Calculated properties

Task: estimate the r2SCAN result for TaNb2Ga [P4/mmm].
Answer: ε_2 at 0.5 eV excluding the intraband (Drude) term 55, ε_2 at 0.75 eV excluding the intraband (Drude) term 42, ε_2 at 1 eV excluding the intraband (Drude) term 45, ε_2 at 1.25 eV excluding the intraband (Drude) term 45, ε_2 at 1.5 eV excluding the intraband (Drude) term 41 and ε_2 at 2 eV excluding the intraband (Drude) term 28

Q: What does r2SCAN give for Sc₄Ru₂Sn₅ [P2/m, #10]?
A: The ε_2 at 0.5 eV excluding the intraband (Drude) term is 87, the ε_2 at 0.75 eV excluding the intraband (Drude) term is 59, the ε_2 at 1 eV excluding the intraband (Drude) term is 38, the ε_2 at 1.25 eV excluding the intraband (Drude) term is 30, the ε_2 at 1.5 eV excluding the intraband (Drude) term is 27 and the ε_2 at 2 eV excluding the intraband (Drude) term is 21.

Q: What does r²SCAN+rVV10 give for CaLa₂ScSe₄ [P2/m, #10]?
A: The ε_2 at 3 eV excluding the intraband (Drude) term is 1.1 and the ε_2 at 5 eV excluding the intraband (Drude) term is 7.7.

Q: What does r2SCAN give for Hf₂TiIn [I4/mmm, #139]?
A: The ε_2 at 3 eV excluding the intraband (Drude) term is 14 and the ε_2 at 5 eV excluding the intraband (Drude) term is 7.1.

Q: What does r2SCAN give for LaMgPd₅P₂ [P4/mmm, #123]?
A: The ε_2 at 3 eV excluding the intraband (Drude) term is 10 and the ε_2 at 5 eV excluding the intraband (Drude) term is 6.2.

Task: estimate the r2SCAN result for Y₃Co₃Si₇ [Amm2, #38].
Answer: ε_2 at 3 eV excluding the intraband (Drude) term 13 and ε_2 at 5 eV excluding the intraband (Drude) term 9.5

Task: estimate the r2SCAN result for Mg₂Ta₂Ir₃ [R3̄m, #166].
Answer: ε_2 at 0.5 eV excluding the intraband (Drude) term 32, ε_2 at 0.75 eV excluding the intraband (Drude) term 23, ε_2 at 1 eV excluding the intraband (Drude) term 18, ε_2 at 1.25 eV excluding the intraband (Drude) term 14, ε_2 at 1.5 eV excluding the intraband (Drude) term 12 and ε_2 at 2 eV excluding the intraband (Drude) term 21

Q: What does r2SCAN give for Pd2AgAu3 [Fddd]?
A: The ε_2 at 3 eV excluding the intraband (Drude) term is 10 and the ε_2 at 5 eV excluding the intraband (Drude) term is 4.8.

Task: estimate the r2SCAN result for Cu₂MnAl Heusler alloy.
Answer: ε_2 at 3 eV excluding the intraband (Drude) term 9.9 and ε_2 at 5 eV excluding the intraband (Drude) term 9.3

Q: What does r2SCAN give for Ba₂Pd₄Zn₃In [P4̄m2, #115]?
A: The ε_2 at 0.5 eV excluding the intraband (Drude) term is 88, the ε_2 at 0.75 eV excluding the intraband (Drude) term is 47, the ε_2 at 1 eV excluding the intraband (Drude) term is 32, the ε_2 at 1.25 eV excluding the intraband (Drude) term is 24, the ε_2 at 1.5 eV excluding the intraband (Drude) term is 22 and the ε_2 at 2 eV excluding the intraband (Drude) term is 12.

Task: estimate the r2SCAN result for EuRu₂Ge₂ [I4/mmm, #139].
Answer: ε_2 at 3 eV excluding the intraband (Drude) term 12 and ε_2 at 5 eV excluding the intraband (Drude) term 8.5

Task: estimate the r2SCAN result for Zr₅AlSb₂ [I4/mcm, #140].
Answer: ε_2 at 0.5 eV excluding the intraband (Drude) term 72, ε_2 at 0.75 eV excluding the intraband (Drude) term 49, ε_2 at 1 eV excluding the intraband (Drude) term 32, ε_2 at 1.25 eV excluding the intraband (Drude) term 26, ε_2 at 1.5 eV excluding the intraband (Drude) term 22 and ε_2 at 2 eV excluding the intraband (Drude) term 15

Q: What does r2SCAN give for HfNiPt [P4/nmm, #129]?
A: The ε_2 at 0.5 eV excluding the intraband (Drude) term is 41, the ε_2 at 0.75 eV excluding the intraband (Drude) term is 60, the ε_2 at 1 eV excluding the intraband (Drude) term is 38, the ε_2 at 1.25 eV excluding the intraband (Drude) term is 35, the ε_2 at 1.5 eV excluding the intraband (Drude) term is 33 and the ε_2 at 2 eV excluding the intraband (Drude) term is 38.

Task: estimate the r2SCAN result for Sc2Co2Ge [Immm].
Answer: ε_2 at 0.5 eV excluding the intraband (Drude) term 29, ε_2 at 0.75 eV excluding the intraband (Drude) term 33, ε_2 at 1 eV excluding the intraband (Drude) term 27, ε_2 at 1.25 eV excluding the intraband (Drude) term 28, ε_2 at 1.5 eV excluding the intraband (Drude) term 24 and ε_2 at 2 eV excluding the intraband (Drude) term 19

Q: What does r2SCAN give for SrPdGa₂Si [Imm2, #44]?
A: The ε_2 at 3 eV excluding the intraband (Drude) term is 15 and the ε_2 at 5 eV excluding the intraband (Drude) term is 6.5.

Task: estimate the r2SCAN result for Ti4CSb [C2/c].
Answer: ε_2 at 3 eV excluding the intraband (Drude) term 14 and ε_2 at 5 eV excluding the intraband (Drude) term 9.3

Q: What does r2SCAN give for LaAu₄Sb [F4̄3m, #216]?
A: The ε_2 at 0.5 eV excluding the intraband (Drude) term is 32, the ε_2 at 0.75 eV excluding the intraband (Drude) term is 35, the ε_2 at 1 eV excluding the intraband (Drude) term is 49, the ε_2 at 1.25 eV excluding the intraband (Drude) term is 46, the ε_2 at 1.5 eV excluding the intraband (Drude) term is 34 and the ε_2 at 2 eV excluding the intraband (Drude) term is 26.

Q: What does r2SCAN give for IrB [P6₃/mmc, #194]?
A: The ε_2 at 3 eV excluding the intraband (Drude) term is 20 and the ε_2 at 5 eV excluding the intraband (Drude) term is 14.

Q: What does r2SCAN give for ZrCoCuIn [F4̄3m, #216]?
A: The ε_2 at 0.5 eV excluding the intraband (Drude) term is 46, the ε_2 at 0.75 eV excluding the intraband (Drude) term is 38, the ε_2 at 1 eV excluding the intraband (Drude) term is 48, the ε_2 at 1.25 eV excluding the intraband (Drude) term is 32, the ε_2 at 1.5 eV excluding the intraband (Drude) term is 20 and the ε_2 at 2 eV excluding the intraband (Drude) term is 16.

Task: estimate the r2SCAN result for CrMnCoSi [F4̄3m, #216].
Answer: ε_2 at 0.5 eV excluding the intraband (Drude) term 3.0, ε_2 at 0.75 eV excluding the intraband (Drude) term 40, ε_2 at 1 eV excluding the intraband (Drude) term 32, ε_2 at 1.25 eV excluding the intraband (Drude) term 29, ε_2 at 1.5 eV excluding the intraband (Drude) term 21 and ε_2 at 2 eV excluding the intraband (Drude) term 20

Q: What does r2SCAN give for TaRhIrCu [F4̄3m, #216]?
A: The ε_2 at 3 eV excluding the intraband (Drude) term is 23 and the ε_2 at 5 eV excluding the intraband (Drude) term is 11.

Task: estimate the r2SCAN result for Sr2Rh5As4 [Fmmm].
Answer: ε_2 at 3 eV excluding the intraband (Drude) term 11 and ε_2 at 5 eV excluding the intraband (Drude) term 5.1

Task: estimate the r2SCAN result for HfGeSe [P4/nmm, #129].
Answer: ε_2 at 3 eV excluding the intraband (Drude) term 13 and ε_2 at 5 eV excluding the intraband (Drude) term 14

Q: What does r2SCAN give for MnNi₃ [Pmmn, #59]?
A: The ε_2 at 0.5 eV excluding the intraband (Drude) term is 49, the ε_2 at 0.75 eV excluding the intraband (Drude) term is 35, the ε_2 at 1 eV excluding the intraband (Drude) term is 37, the ε_2 at 1.25 eV excluding the intraband (Drude) term is 31, the ε_2 at 1.5 eV excluding the intraband (Drude) term is 30 and the ε_2 at 2 eV excluding the intraband (Drude) term is 21.

Task: estimate the r2SCAN result for Sr₂Rh₄Sb₃ [Cmce, #64].
Answer: ε_2 at 0.5 eV excluding the intraband (Drude) term 72, ε_2 at 0.75 eV excluding the intraband (Drude) term 46, ε_2 at 1 eV excluding the intraband (Drude) term 35, ε_2 at 1.25 eV excluding the intraband (Drude) term 23, ε_2 at 1.5 eV excluding the intraband (Drude) term 18 and ε_2 at 2 eV excluding the intraband (Drude) term 15

Q: What does r2SCAN give for Ni6GaAs [P4/mmm]?
A: The ε_2 at 3 eV excluding the intraband (Drude) term is 9.4 and the ε_2 at 5 eV excluding the intraband (Drude) term is 8.9.

Task: estimate the r²SCAN+rVV10 result for Sr₂Pt₃AuBi₄ [P4̄m2, #115].
Answer: ε_2 at 0.5 eV excluding the intraband (Drude) term 51, ε_2 at 0.75 eV excluding the intraband (Drude) term 47, ε_2 at 1 eV excluding the intraband (Drude) term 27, ε_2 at 1.25 eV excluding the intraband (Drude) term 24, ε_2 at 1.5 eV excluding the intraband (Drude) term 21 and ε_2 at 2 eV excluding the intraband (Drude) term 16

Task: estimate the r2SCAN result for Ca₂Pd₂Bi [Immm, #71].
Answer: ε_2 at 0.5 eV excluding the intraband (Drude) term 9.7, ε_2 at 0.75 eV excluding the intraband (Drude) term 9.3, ε_2 at 1 eV excluding the intraband (Drude) term 12, ε_2 at 1.25 eV excluding the intraband (Drude) term 15, ε_2 at 1.5 eV excluding the intraband (Drude) term 20 and ε_2 at 2 eV excluding the intraband (Drude) term 18

Task: estimate the r2SCAN result for Ag5ZnGa4 [C2/m].
Answer: ε_2 at 0.5 eV excluding the intraband (Drude) term 96, ε_2 at 0.75 eV excluding the intraband (Drude) term 68, ε_2 at 1 eV excluding the intraband (Drude) term 40, ε_2 at 1.25 eV excluding the intraband (Drude) term 37, ε_2 at 1.5 eV excluding the intraband (Drude) term 33 and ε_2 at 2 eV excluding the intraband (Drude) term 24

Q: What does r2SCAN give for V₄Mo₃Ir [P4/mmm, #123]?
A: The ε_2 at 0.5 eV excluding the intraband (Drude) term is 110, the ε_2 at 0.75 eV excluding the intraband (Drude) term is 70, the ε_2 at 1 eV excluding the intraband (Drude) term is 55, the ε_2 at 1.25 eV excluding the intraband (Drude) term is 44, the ε_2 at 1.5 eV excluding the intraband (Drude) term is 35 and the ε_2 at 2 eV excluding the intraband (Drude) term is 31.

Q: What does r2SCAN give for Ca3Pt3Cu [Cmcm]?
A: The ε_2 at 0.5 eV excluding the intraband (Drude) term is 30, the ε_2 at 0.75 eV excluding the intraband (Drude) term is 27, the ε_2 at 1 eV excluding the intraband (Drude) term is 27, the ε_2 at 1.25 eV excluding the intraband (Drude) term is 20, the ε_2 at 1.5 eV excluding the intraband (Drude) term is 17 and the ε_2 at 2 eV excluding the intraband (Drude) term is 12.

Task: estimate the r2SCAN result for TiNbNi₂Si₄ [P4mm, #99].
Answer: ε_2 at 0.5 eV excluding the intraband (Drude) term 62, ε_2 at 0.75 eV excluding the intraband (Drude) term 45, ε_2 at 1 eV excluding the intraband (Drude) term 30, ε_2 at 1.25 eV excluding the intraband (Drude) term 22, ε_2 at 1.5 eV excluding the intraband (Drude) term 19 and ε_2 at 2 eV excluding the intraband (Drude) term 20